Simulation summary

[r2SCAN+rVV10] single Li atom on freestanding 1H-WS2 monolayer with an S divacancy formed by removing the top and bottom S atoms of one column, where it lands: shortest Li-S distance = 2.62 Å